DFT (r2SCAN) run on Rb6AgF12 [R-3] finished: Vzz(Rb) = 3.54 ×10²¹ V/m², asymmetry parameter η of the Rb EFG tensor = 0.99, Rb quadrupolar coupling magnitude = 11.4 MHz, highest zero-field quadrupole resonance frequency of the Rb nuclei = 6.58 MHz, Vzz(Ag) = 0.105 ×10²¹ V/m², asymmetry parameter η of the Ag EFG tensor = 0.00
DFT (r2SCAN) run on Hf2FeNi9 [P4/mmm] finished: Vzz(Hf) = 0.70 ×10²¹ V/m², asymmetry parameter η of the Hf EFG tensor = 0.00, Hf quadrupolar coupling magnitude = 56.9 MHz, highest zero-field quadrupole resonance frequency of the Hf nuclei = 12.2 MHz, Vzz(Fe) = -0.77 ×10²¹ V/m², asymmetry parameter η of the Fe EFG tensor = 0.00
DFT (r2SCAN) run on Y4Ni2Pd [I-42d] finished: Vzz(Pd) = -10.3 ×10²¹ V/m², asymmetry parameter η of the Pd EFG tensor = 0.00, Pd quadrupolar coupling magnitude = 164 MHz, highest zero-field quadrupole resonance frequency of the Pd nuclei = 49.1 MHz
r2SCAN+rVV10 run on Bi4MnSe7 [No. 8] finished: Vzz(Mn) = -4.57 ×10²¹ V/m², asymmetry parameter η of the Mn EFG tensor = 0.09, Mn quadrupolar coupling magnitude = 36.5 MHz, highest zero-field quadrupole resonance frequency of the Mn nuclei = 10.9 MHz
DFT (r2SCAN) run on Ti6VBi [Amm2] finished: Vzz(V) = -2.77 ×10²¹ V/m², asymmetry parameter η of the V EFG tensor = 0.53, V quadrupolar coupling magnitude = 3.48 MHz, highest zero-field quadrupole resonance frequency of the V nuclei = 0.724 MHz, Vzz(Bi) = -4.19 ×10²¹ V/m², asymmetry parameter η of the Bi EFG tensor = 0.54
r2SCAN+rVV10 run on Zn2TeSe [I-42d] finished: Vzz(Zn) = -0.55 ×10²¹ V/m², asymmetry parameter η of the Zn EFG tensor = 0.49, Zn quadrupolar coupling magnitude = 1.62 MHz, highest zero-field quadrupole resonance frequency of the Zn nuclei = 0.465 MHz, Vzz(Te) = -2.70 ×10²¹ V/m², asymmetry parameter η of the Te EFG tensor = 0.00
DFT (r2SCAN) run on C2ErFe [No. 38] finished: Vzz(Fe) = -6.56 ×10²¹ V/m², asymmetry parameter η of the Fe EFG tensor = 0.75, Vzz(C) = 2.04 ×10²¹ V/m², asymmetry parameter η of the C EFG tensor = 0.65
DFT (r2SCAN) run on cubic Laves phase Co2Hf finished: Vzz(Hf) = 0.00 ×10²¹ V/m², Vzz(Co) = -4.12 ×10²¹ V/m², asymmetry parameter η of the Co EFG tensor = 0.00, Co quadrupolar coupling magnitude = 41.8 MHz, highest zero-field quadrupole resonance frequency of the Co nuclei = 8.96 MHz
DFT (r2SCAN) run on PuAgSn [P63/mmc] finished: Vzz(Ag) = 3.64 ×10²¹ V/m², asymmetry parameter η of the Ag EFG tensor = 0.00, Vzz(Sn) = 11.3 ×10²¹ V/m², asymmetry parameter η of the Sn EFG tensor = 0.00
DFT (r2SCAN) run on AgS4TlY2 [No. 63] finished: Vzz(Tl) = 10.4 ×10²¹ V/m², asymmetry parameter η of the Tl EFG tensor = 0.31, Vzz(Ag) = -1.66 ×10²¹ V/m², asymmetry parameter η of the Ag EFG tensor = 0.01, Vzz(Y) = 1.65 ×10²¹ V/m², asymmetry parameter η of the Y EFG tensor = 0.89
DFT (r2SCAN) run on GaNi3Y2 [No. 194] finished: Vzz(Ga) = -1.34 ×10²¹ V/m², asymmetry parameter η of the Ga EFG tensor = 0.00, Ga quadrupolar coupling magnitude = 5.53 MHz, highest zero-field quadrupole resonance frequency of the Ga nuclei = 2.77 MHz
r2SCAN+rVV10 run on InSb2Se [No. 160] finished: Vzz(In) = -1.83 ×10²¹ V/m², asymmetry parameter η of the In EFG tensor = 0.00, In quadrupolar coupling magnitude = 34.2 MHz, highest zero-field quadrupole resonance frequency of the In nuclei = 5.70 MHz, Vzz(Se) = 2.10 ×10²¹ V/m², asymmetry parameter η of the Se EFG tensor = 0.00